Simulation summary

formula & system & theory & remark & defect-induced O 1s BE shift in the initial-state approximation (one atom, 0.6 Å from the defect center) [eV] & defect-induced In 3d BE shift in the initial-state approximation (one atom, 1.8 Å from the defect center) [eV] & defect-induced O 1s BE shift in the initial-state approximation (one atom, 2.1 Å from the defect center) [eV] & defect-induced Zn 2p BE shift in the initial-state approximation (one atom, 2.1 Å from the defect center) [eV] & defect-induced O 1s BE shift in the initial-state approximation (one atom, 2.7 Å from the defect center) [eV] & defect-induced In 3d BE shift in the initial-state approximation (one atom, 2.7 Å from the defect center) [eV] \\
\hline
amorphous SiO2 on amorphous InGaZnO4 (model 2) & Ga vacancy with added H (charge -2; 1.1 Å into the amorphous InGaZnO4 from the interface; nearest its centre are O at 0.6 Å, H at 1.3 Å and In at 1.8 Å) in a stack & PBEsol on HSE06 geometries & atoms' shifts narrowly missed their lab check; one small model of the interface; includes a wider rearrangement of the stack; atoms move off their sites & 0.25 & -1.26 & -1.50 & -0.64 & -0.43 & -0.61 \\